First-principles data

compound; case; functional; remark; Rice-Wang strengthening energy per solute atom (positive = strengthening, negative = embrittling), solute remaining on the Mo surface [eV]; change in work of separation per unit area (solute on the Mo fracture surface) [J m⁻²]
Au impurity at the Mo(110)/bcc-Ta(110) coincidence-site-lattice interface; 1 solute per 0.63 nm², 9:8 surface unit cell match, twist angle 19.5°, Ta strain 1.1% and 1.1%; DFT-r2SCAN; "this method missed its lab check; an idealized interface, with no sites tried inside the Ta; an atom of the conductor has entered the other material"; -1.83; -0.46